Computed values

Within PBEsol, N₅Sc₄Y [I4/m, No. 87] is found to have a compression modulus of 200 GPa.